With r²SCAN, we obtain for ZrNi2Ga5 (I4/mmm, no. 139) a calculated band-gap energy of 0.00 eV.